Simulation summary

## O5Sr2W (space group C2, #5)
LAK results
remark: doubtful
hole mass (harmonic mean over directions): 3.118 m_e

## I3Li2Tl (space group P-4m2, #115)
mBEEF results
remark: doubtful
hole mass (harmonic mean over directions): 1.425 m_e

## CSi5Sn2 (space group I-4, #82)
LDA results
hole mass (harmonic mean over directions): 0.273 m_e

## CuLaSrTe3 (space group P2_1/m, #11)
PBEsol results
remark: doubtful
hole mass (harmonic mean over directions): 0.653 m_e

## KCaClBr2 (space group Cmcm)
r²SCAN results
hole mass (harmonic mean over directions): 1.400 m_e

## SSeSn (space group P6_3mc, #186)
LDA results
hole mass (harmonic mean over directions): 0.652 m_e

## C2LiN2Na (space group Pmc2_1, #26)
r²SCAN results
remark: doubtful
hole mass (harmonic mean over directions): 7.588 m_e

## Al2B3P4As (space group R3m)
r²SCAN+D4 results
hole mass (harmonic mean over directions): 0.396 m_e

## Bi4Sb2S2Te7 (space group P1)
r²SCAN+D3(BJ) results
hole mass (harmonic mean over directions): 0.164 m_e

## Cd5Se4Te (space group I-4, #82)
GAM results
hole mass (harmonic mean over directions): 0.182 m_e

## In5GaNP4As (space group R3)
HSE06 results
hole mass (harmonic mean over directions): 0.195 m_e
energy of mixing from In6NP4As and Ga6NP4As in the R3 structure: -15.99 meV/atom

## GaInS3 (space group Cc, #9)
WC results
hole mass (harmonic mean over directions): 0.599 m_e

## MoSSe3W (space group P2_1/m, #11), 2D slab, thickness 1 layer
r²SCAN+D3(BJ) results
hole mass (harmonic mean over directions): 0.510 m_e

## ClO3Tl (space group R3m, #160)
BEEF-vdW results
remark: doubtful: it relaxed to a cell whose proportions differ from the given one's by over 8%
hole mass (harmonic mean over directions): 7.460 m_e

## BaH3In3Sn3Sr2 (space group R3, #146)
r²SCAN results
hole mass (harmonic mean over directions): 0.088 m_e
energy of mixing from BaInSnH and SrInSnH in the P3m1 structure: 0.455 meV/atom

## Br4CaLiNa (space group Cm, #8)
PBEsol results
hole mass (harmonic mean over directions): 2.498 m_e
shear modulus (Hill average): 6.43 GPa
Young's modulus (Hill average): 16.83 GPa
highest zone-centre vibration of the computed cell: 265.2 cm⁻¹
energy of mixing from Li2CaBr4 and Na2CaBr4 in the C2/m structure: 8.523 meV/atom
Poisson's ratio (Hill average): 0.309

## GaSiO3 (space group P-31m)
HSE06 results
hole mass (harmonic mean over directions): 0.590 m_e

## CsTlZn2Sb2 (space group P-3m1)
vdW-DF3-opt1 results
remark: doubtful: the gap is so narrow that the bands may be inverted
hole mass (harmonic mean over directions): 0.139 m_e

## Al4As3ScSe3 (space group Pmm2, #25)
rMS-RPBEl results
remark: doubtful
hole mass (harmonic mean over directions): 1.100 m_e

## AgAu3Al4S2Te6 (space group P1)
vdW-DF-cx results
hole mass (harmonic mean over directions): 0.360 m_e

## BaMg2O8P2 (space group P-3, #147)
r²SCAN+D3(BJ)-ATM results
remark: doubtful
hole mass (harmonic mean over directions): 6.818 m_e

## AsN2O2Sb (space group P1, #1)
HSE06 results
remark: doubtful
hole mass (harmonic mean over directions): 2.066 m_e

## AlIn2Se3 (space group P1, #1), 2D slab, thickness 1 layer
rev-vdW-DF2 results
hole mass (harmonic mean over directions): 2.909 m_e

## AlB3In2P3Sb3 (space group P31m, #157)
PBEsol results
hole mass (harmonic mean over directions): 0.241 m_e
shear modulus (Hill average): 51.02 GPa
Young's modulus (Hill average): 126.7 GPa
highest zone-centre vibration of the computed cell: 657.5 cm⁻¹
energy of mixing from InBPSb and AlBPSb in the P3m1 structure: -5.293 meV/atom
Poisson's ratio (Hill average): 0.242

## AgCd2Cu3Si2Te8 (space group C2, #5)
PBEsol results
hole mass (harmonic mean over directions): 0.117 m_e
energy of mixing from Cu2CdSiTe4 and Ag2CdSiTe4 in the I-42m structure: 2.432 meV/atom

## Ge2I6Sr (space group C2/m, #12)
r²SCAN+rVV10 results
remark: doubtful
hole mass (harmonic mean over directions): 1.137 m_e

## LiNa3NpO5 (space group Cm, #8)
HISS results
remark: doubtful
hole mass (harmonic mean over directions): 2.948 m_e

## Ga3Al3SbP2As3 (space group Cm)
PBEsol results
hole mass (harmonic mean over directions): 0.205 m_e
shear modulus (Hill average): 41.48 GPa
Young's modulus (Hill average): 104.4 GPa
highest zone-centre vibration of the computed cell: 397.2 cm⁻¹
energy of mixing from GaAlPAs and GaAlSbAs in the R3m structure: 0.502 meV/atom
Poisson's ratio (Hill average): 0.258

## MgZnSiO4 (space group P2/m)
vdW-DF results
hole mass (harmonic mean over directions): 2.563 m_e

## STe5 (space group P1, #1)
r²SCAN+D3(BJ)-ATM+SOC results
hole mass (harmonic mean over directions): 0.259 m_e

## Sr3SSe2 (space group Immm)
v2-sregTM results
hole mass (harmonic mean over directions): 0.498 m_e

## In2S2Se (space group R-3m, #166), 2D slab, 2-layer slab
r²SCAN+D4 results
remark: doubtful: the cells may differ in a second way, such as a distortion that only some of them made, so their differences needn't come from the stated change
hole mass (harmonic mean over directions): 1.077 m_e